Computed values

[LAK on r2SCAN geometries] InGaZnO₄ in the amorphous phase, Ga atom (bonded to 4 O; 3.78 Å from the defect) at an O vacancy holding two H (charge 0; as two H on metals; the missing O was bonded to 2 Ga and 1 Zn; nearest metals Ga at 1.7 Å, Ga at 1.9 Å, Zn at 2.0 Å, Zn at 3.8 Å and In at 3.9 Å) (remark: such values missed their lab check; a learned potential made the glass): quadrupole coupling C_Q of ⁷¹Ga = 10.3 MHz
[r2SCAN meta-GGA] amorphous Ga2O3, Ga atom (bonded to 5 O; 2.33 Å from the defect) at an O vacancy holding one H (charge +1; as H on metal; the missing O was bonded to 3 Ga; nearest metals Ga at 1.9 Å, Ga at 2.2 Å, Ga at 2.3 Å, Ga at 3.3 Å and Ga at 3.7 Å) (remark: such values missed their lab check; a learned potential made the glass; the sign means little, as η is near 1): quadrupole coupling C_Q of ⁷¹Ga = 25.9 MHz, field-gradient asymmetry η = 0.98
[LAK on r2SCAN geometries] a-InGaZnO (In:Ga:Zn = 1:3:2), Ga atom (bonded to 4 O; 3.85 Å from the defect) at an O vacancy holding one H (charge +1; as H on metal; the missing O was bonded to 1 In and 2 Ga; nearest metals Ga at 1.8 Å, In at 2.1 Å, Ga at 2.8 Å, Ga at 3.2 Å and Ga at 3.2 Å) (remark: such values missed their lab check; a learned potential made the glass): quadrupole coupling C_Q of ⁷¹Ga = 18.6 MHz
[LAK on r2SCAN geometries] amorphous In-Ga-Zn oxide (In:Ga:Zn = 1:3:6), Ga atom (bonded to 4 O; 2.21 Å from the defect) at interstitial H (charge -1; as H on metal; nearest metals Ga at 1.7 Å, Zn at 1.8 Å, Ga at 2.2 Å, Ga at 2.6 Å and In at 3.5 Å) (remark: such values missed their lab check; a learned potential made the glass; usually not the lowest form at this charge): quadrupole coupling C_Q of ⁷¹Ga = 11.4 MHz
[r2SCAN with semicore states] a-InGaO (In:Ga = 1:1), Ga atom (bonded to 4 O at 1.84 to 1.85 Å), defect-free, quenched sample 3 (remark: such values missed their lab check; a learned potential made the glass): quadrupole coupling C_Q of ⁷¹Ga = -13.3 MHz
[LAK on r2SCAN geometries] a-InGaZnO (In:Ga:Zn = 1:2:1), Ga atom (bonded to 4 O at 1.82 to 1.95 Å), defect-free, quenched sample 3 (remark: such values missed their lab check; a learned potential made the glass): quadrupole coupling C_Q of ⁷¹Ga = 21.5 MHz
[r2SCAN meta-GGA] amorphous In-Ga-Zn oxide (In:Ga:Zn = 1:1:2), Ga atom (bonded to 4 O at 1.83 to 1.88 Å), defect-free, quenched sample 5 (remark: such values missed their lab check; a learned potential made the glass): quadrupole coupling C_Q of ⁷¹Ga = -9.4 MHz, field-gradient asymmetry η = 0.61
[r2SCAN meta-GGA] a-InGaZnO (In:Ga:Zn = 3:1:1), Ga atom (bonded to 4 O; 3.44 Å from the defect) at an O vacancy holding one H (charge +1; as H on metal; the missing O was bonded to 2 In and 2 Zn; nearest metals Zn at 1.8 Å, In at 2.2 Å, Zn at 2.6 Å, In at 3.1 Å and Ga at 3.1 Å) (remark: such values missed their lab check; a learned potential made the glass): quadrupole coupling C_Q of ⁷¹Ga = 9.7 MHz, field-gradient asymmetry η = 0.45
[r2SCAN meta-GGA] a-InGaZnO (In:Ga:Zn = 2:1:2), Ga atom (bonded to 5 O; 3.65 Å from the defect) at an O vacancy holding two H (charge +2; as one H on metal and a hydroxyl; the missing O was bonded to 1 In, 1 Ga and 2 Zn; nearest metals Zn at 1.8 Å, Zn at 2.0 Å, Ga at 2.2 Å, In at 2.9 Å and Zn at 3.3 Å) (remark: such values missed their lab check; a learned potential made the glass): quadrupole coupling C_Q of ⁷¹Ga = -15.2 MHz, field-gradient asymmetry η = 0.34
[HSE06 on r2SCAN geometries] amorphous In-Ga-Zn oxide (In:Ga:Zn = 2:1:1), Ga atom (neighbours O at 1.81, 1.86 and 1.97 Å; H at 1.56 Å; nearest metal Zn at 2.87 Å; 1.56 Å from the defect) at an O vacancy holding two H (charge 0; as two H on metals; the missing O was bonded to 2 Ga and 1 Zn; nearest metals Ga at 1.9 Å, Zn at 1.9 Å, Ga at 2.2 Å, Ga at 2.8 Å and In at 3.6 Å) (remark: such values missed their lab check; a learned potential made the glass; includes a lasting rearrangement of the glass): quadrupole coupling C_Q of ⁷¹Ga = 32.8 MHz, field-gradient asymmetry η = 0.73
[LAK on r2SCAN geometries] a-GaZnO (Ga:Zn = 2:1), Ga atom (bonded to 4 O at 1.80 to 1.89 Å) (the lower in coupling of 2 such), defect-free, quenched sample 2 (remark: such values missed their lab check; a learned potential made the glass): quadrupole coupling C_Q of ⁷¹Ga = -23.4 MHz
[r2SCAN meta-GGA] amorphous In-Ga oxide (In:Ga = 1:2), Ga atom (bonded to 5 O; 3.28 Å from the defect) at interstitial H (charge +1; as a hydroxyl; nearest metals Ga at 2.4 Å, Ga at 2.4 Å, Ga at 2.7 Å, Ga at 2.8 Å and Ga at 3.0 Å) (remark: such values missed their lab check; a learned potential made the glass; includes a lasting rearrangement of the glass): quadrupole coupling C_Q of ⁷¹Ga = -13.7 MHz, field-gradient asymmetry η = 0.57